Computed values

According to PBE0-D3(BJ), the gas-phase reaction SiCl2(CH3)2 → SiClCH3 + CH3Cl (remark: not checked against measurements) has a reaction enthalpy at 298 K of 373.2 kJ/mol and a reaction entropy at 298 K and 1 bar of 171 J/(mol K). At the TASK on r2SCAN geometries level, ZnO (space group P6_3mc) doped with 5.9×10²⁰ cm⁻³ of F replacing 1.39% of the O atoms (periodic array of neutral dopants, at the undoped r2SCAN lattice, no spin-orbit coupling) (remark: not checked against measurements) shows a Fermi level above the conduction band edge (undoped host with as many electrons in jellium) of 0.793 eV. According to PBEsol + defect scattering theory, the N interstitial (Nᵢ) in Ni₅Al₃ [Cmmm] (with the a axis shorter than b) (remark: not checked against measurements) has a residual resistivity in the dilute limit (averaged over directions) of 26.1 μΩ cm per at.%. According to optB88-vdW//rev-vdW-DF2, the elementary step CH₃F* + * → CH₃* + F* on TaSi₂(101̄2) with Si termination (remark: the same calculation in rev-vdW-DF2 missed its lab check) has an activation barrier from the adsorbed reactant of 0.73 eV and an energy of the transition state relative to the gas-phase reactant of 0.47 eV. According to rev-vdW-DF2, the As_Cu defect 2.5 Å below the Cu(110) surface has a height of As above the clean surface's top atoms of -2.49 Å, a displacement of As from the lattice site of 0.02 Å, a distance from As to the nearest Cu of 2.56 Å, a Bader charge of As of -0.22 e and a largest displacement of a host atom of 0.09 Å. At the r2SCAN + spin-orbit coupling level, Ga [Cmcm] (remark: not checked against measurements; the lattice has imaginary phonons at 295 K in one or more functionals) shows a Fermi surface area summed over both spins of 42.7 Å⁻², a mean Fermi velocity of 16.6 ×10⁵ m/s and a density of states at the Fermi level of 0.310 states/(eV atom). According to RPBE//rev-vdW-DF2, an atomic F overlayer on Ni-terminated δ-Ni₂Si(100), with axes b < a < c (1.05 nm² cell) (remark: not checked against measurements) has a mean formation energy per adsorbate (1.0 per nm², against F2(g)) of -3.28 eV and a mean formation energy per adsorbate (3.8 per nm², against F2(g)) of -3.24 eV. According to DFT-PBEsol, cubic BAs has a distance from B to As (the 4 nearest As) of 2.07 Å and a stretching force constant between B and As (the 4 nearest As) of 8.4 eV/Å². At the r2SCAN ΔSCF on HSE06 geometries level, a Si atom (bonded to 2 O at 1.65 Å, 1 B at 1.97 Å and 1 Ge at 2.44 Å; bonded to the added B; 0.5 Å into the amorphous SiO2 from the interface) at a Si dangling bond (backed by two Si and one Ge, a centre of the Pb family) with B in place of the Si (charge 0; 1.2 Å into the Si0.5Ge0.5 from the interface) in a stack of SiO₂/strained-Si₀.₅Ge₀.₅(001) (in-plane lattice constant of Si) (remark: atoms' shifts narrowly missed their lab check; one small model of the interface; the alloy is an ordered stand-in; the frozen core made Si's shifts 12% too large in test molecules; includes this model's interface dipole) shows a core-level Si 2p binding-energy shift (relative to the mean line inside the Si0.5Ge0.5 without the defect) of 1.68 eV. At the DFT-PBEsol level, S→Ir substitution (S in place of Ir) at the Σ3 (112)[11̄0] symmetric tilt GB in CsCl-structure IrAl (one solute atom per 0.88 nm²) (remark: not checked against measurements) shows a segregation energy from a substitutional site in bulk IrAl (negative if bound) (most stable site) of -1.23 eV. According to r2SCAN+rVV10//rev-vdW-DF2, H adsorbed on the Ru(0001) surface with 2.5 preadsorbed EtCp ligands per nm² (1.59 nm² cell) (remark: the same calculation in rev-vdW-DF2 missed its lab check on clean surfaces) has a formation energy (against H2(g)) of -0.64 eV. According to HSE06 + Boltzmann transport with a constant mean free path, TiGeSb [P4/nmm] (r2SCAN structure) (remark: the same calculation in r2SCAN missed its lab check; a component's sign depends on the scattering that is assumed; so anisotropic that a polycrystal's value can lie far from the mean) has an ordinary weak-field Hall coefficient at 295 K (negative if electron-like) (field along a) of 3.37 ×10⁻¹⁰ m³/C, an ordinary weak-field Hall coefficient at 295 K (negative if electron-like) (field along c) of 3.53 ×10⁻¹⁰ m³/C and an ordinary weak-field Hall coefficient at 295 K (negative if electron-like) (averaged over directions) of 3.43 ×10⁻¹⁰ m³/C. According to DFT-r2SCAN, As at the N position (As_N) in AlN (neutral) has a distance from As to Al (the 3 nearest Al) of 2.22 Å, a stretching force constant between As and Al (the 3 nearest Al) of 14.0 eV/Å², a distance from As to Al (the 4th nearest Al) of 2.26 Å and a stretching force constant between As and Al (the 4th nearest Al) of 11.6 eV/Å². At the PBE0-D3(BJ)//ωB97X-D3(BJ) level, the gas-phase dissociative electron attachment e⁻ + Si(tBu)F2 → SiF2⁻ + tBu (remark: not checked against measurements) shows a thermochemical threshold energy at 0 K of 1.02 eV. According to r2SCAN+rVV10 with PBEsol's Born charges and ε∞, rutile TiO2 ((111) film at +0.5% biaxial strain, space group C2/c, the ideal rutile cell's axes a ≤ b, single domain at 0 K and fixed strain) (remark: this method missed its lab check; its symmetry isn't settled; undoped rutile TiO2 comes out much too soft) has a lowest principal static permittivity of 273, a middle principal static permittivity of 280 and a highest principal static permittivity of 540. At the HSE06-D3//r2SCAN+rVV10 level, HF adsorbed on Si(100)-(2×1), with one NH2 and one H on each dimer, and every NH2 on the same side of the row (coverage 0.85 per nm², intact) (remark: not checked against measurements) shows an adsorption energy (negative if bound) of -0.74 eV. At the transition-state theory on HSE06-D3(BJ)//r2SCAN+rVV10 level, the reaction H* + H* → H2(g) (recombinative desorption) at the two atoms of one dimer (Si-H and Si-H) on otherwise clean germanium (001)-(2×1) surface whose top atomic layer is silicon (2.56 nm² cell) (remark: r2SCAN+rVV10 missed its lab check on barriers) shows a log10 of the rate constant of crossing the barrier in s⁻¹ (300 °C) of -7.3, a log10 of the rate constant of crossing the barrier in s⁻¹ (400 °C) of -4.2 and a log10 of the rate constant of crossing the barrier in s⁻¹ (500 °C) of -1.9. According to LAK, LaPdSn [Pnma] (r2SCAN structure, axes b < a < c) has a product ρλ of resistivity and mean free path (constant mean free path, along a) of 25.4 ×10⁻¹⁶ Ω m², a product ρλ of resistivity and mean free path (constant mean free path, along b) of 14.5 ×10⁻¹⁶ Ω m², a product ρλ of resistivity and mean free path (constant mean free path, along c) of 26.4 ×10⁻¹⁶ Ω m² and a product ρλ of resistivity and mean free path (constant mean free path, from the conductivity's mean over directions) of 20.5 ×10⁻¹⁶ Ω m². According to HSE06+rVV10 on r2SCAN+rVV10 geometries, Rh/1T-PtS₂ monolayer with one upper-face S monovacancy (one Rh atom, no substrate) (remark: the same calculation in r2SCAN+rVV10 missed its lab check) has a binding energy (at its deepest site, against the free atom, positive if bound) of 4.56 eV, an energy relative to the free atom (at the transition state for passing through) of -1.45 eV, an energy relative to an adatom on the pristine sheet (at its deepest site) of -2.06 eV and an energy relative to an adatom on the pristine sheet (at the transition state for passing through) of 1.05 eV. At the RPBE on rescaled r2SCAN geometries level, a free-standing 0.84 nm thick (001) film of NiSi [Pnma] (12 atomic layers, both faces Si-terminated and cut 0.59 Å above the next Ni layer, 300 K, current along [100]) (remark: not checked against measurements; a slightly lower magnetic state may exist) shows a ballistic conductance per width (Fermi level shifted by -0.2 eV) of 4.59 G₀/nm, a ballistic conductance per width (Fermi level shifted by -0.1 eV) of 4.75 G₀/nm, a ballistic conductance per width (Fermi level shifted by +0.1 eV) of 5.74 G₀/nm and a ballistic conductance per width (Fermi level shifted by +0.2 eV) of 6.46 G₀/nm. At the transition-state theory on r2SCAN+rVV10 level, the reaction HfCp(OMe)3 → Hf(C5H5)(OMe)2* + OMe* (HfCp(OMe)3 = (cyclopentadienyl)trimethoxohafnium) at a full inhibitor layer of acetylacetone (enol) (bound by Hacac → C5H7O2* + ½ H2; 2.7 per nm²) on pristine W(110) (1.48 nm² cell, gas at 10 Pa) (remark: not checked against measurements; the product can fall back, so it assumes a further step that takes 1 s; with estimated vibrations) shows a log10 of the net rate per site in s⁻¹, ignoring competing reactions (150 °C) of -27.0, a log10 of the net rate per site in s⁻¹, ignoring competing reactions (250 °C) of -23.9 and a log10 of the net rate per site in s⁻¹, ignoring competing reactions (350 °C) of -23.1. According to DFT-r2SCAN, a Ga atom (neighbours O at 1.83, 1.86, 1.86 and 1.86 Å; nearest metal Zn at 2.87 Å; 2.44 Å from the defect) at interstitial H (charge +1; as a hydroxyl; nearest metals Ga at 2.4 Å, In at 2.5 Å, Zn at 2.8 Å, Ga at 2.9 Å and In at 3.4 Å) in amorphous multicomponent oxide with In, Ga and Zn cations in a mole ratio of 2:2:1 (remark: not checked against measurements; a learned potential made the glass; without the cell's charged background, about 0.2 eV higher per unit of positive charge; with the core hole its sign may differ) has an initial-state Ga 1s binding-energy shift (relative to its element's mean in the defect-free film) of 0.61 eV and an initial-state Ga 1s binding-energy shift (relative to the same atom without the defect) of 0.61 eV. According to ωB97M-V//ωB97X-D3(BJ), gaseous MoO(OEt) (name: ethoxooxomolybdenum) (remark: not checked against measurements) has a vertical ionization energy of 7.66 eV, an adiabatic ionization energy of 7.52 eV, a vertical electron affinity of 0.95 eV, an adiabatic electron affinity of 1.04 eV and an anion vertical detachment energy of 1.06 eV. According to a collision-limit estimate on CCSD(T)//PBE0-D3(BJ), the gas-phase reaction BiH2(OMe) → BiH2 + OMe (remark: not checked against measurements) has a log10 of an upper bound on the high-pressure rate constant in s⁻¹ (200 °C) of -7.7, a log10 of an upper bound on the high-pressure rate constant in s⁻¹ (300 °C) of -3.2 and a log10 of an upper bound on the high-pressure rate constant in s⁻¹ (400 °C) of -0.1.